PBEsol gives the band of the Si-O stretch of OH bonded to Hf and Si (one mode per cell) at the reacting site after the step O-H* + HfCl4 → O-HfCl3* + HCl on a-SiO$_{2}$ surface at a coverage of 4.1 OH/nm² (cell covering 1.5 square nanometres) (remark: such values missed their lab check in r2SCAN+rVV10; one small patch, and a learned potential made the glass; the product may have lower forms) a harmonic wavenumber of 821 cm-1.